First-principles data

bare Mo(110) versus α-cristobalite SiO2(101) with 4.9 Cl per nm², initial uptake of MoCl5 with no inhibitor, precursor partial pressure 10 Pa
functional: transition-state theory on r2SCAN+rVV10 (no better than guessing on published processes)
remark: this method missed its lab check on sticking probabilities; first steps on ideal surfaces, not a film's selectivity; this approach missed its lab check on selectivity; uptake on Mo(110) may be too high
log10 of the uptake rate on Mo(110) over that on chlorinated cristobalite (250 °C): 15.9